Calculations on Si on Ga's site in beta-Ga2O3 (space group C2/m) (tetrahedral Ga site, charge +1) with HSE06 yield a smallest eigenvalue of the on-site force-constant matrix of Si of 37.9 eV/Å², an on-site force constant of Si along the intermediate principal axis of 43.5 eV/Å² and an on-site force constant of Si along the stiffest direction of 44.8 eV/Å².
Calculations on the reaction [C2H3O2]* + Ru(tmm)(CO)3 → [C2H3O2]Ru(tmm)(CO)2* + CO (Ru(tmm)(CO)3 = tricarbonyl(trimethylenemethane)ruthenium) at a full inhibitor layer of acetic acid (bound by AcOH + OH* → C2H3O2* + H2O; 3.8 per nm²) on amorphous RuO2 film on Ru(0001) bearing 3.8 OH/nm² (model of the native oxide on Ru) (lateral cell area: 1.57 nm²) with r²SCAN+rVV10 (remark: not checked against measurements; an unconfirmed saddle; one patch of a glass that a learned potential made) yield a ΔE_TS (vs. separated reactants) of 1.11 eV and an E_a from the adsorbed state of 1.98 eV.